DFT results

When O bound to the Nb vacancy in NbB2 in #191 (Nb vacancy creation plus O insertion beside 2 B, chemical potentials set by O2 gas and pure niobium) is calculated with r2SCAN (remark: not checked against measurements; the real crystal is probably full of vacancies, unlike this ideal one), the dissolution energy neglecting zero-point vibrations is 1.76 eV and the heat of solution with zero-point correction is 1.82 eV.
When SiH3N(CH3)2 adsorbed on Si-terminated MnP-type RhSi(011) (axes b < a < c) precovered with 3.8 CH2CHCH2 per nm² (1.58 nm² cell) is calculated with RPBE//rev-vdW-DF2 (remark: the same calculation in rev-vdW-DF2 missed its lab check on clean surfaces; the layer rearranges into a higher form than its reference, and a lower one may exist; an adsorbed state may be short-lived; it may split as it lands; the layer has a lower arrangement that the search missed), the adsorption energy (negative values indicate binding) is 0.28 eV and the shift in adsorption energy vs. the clean surface (positive if weaker) is 0.90 eV.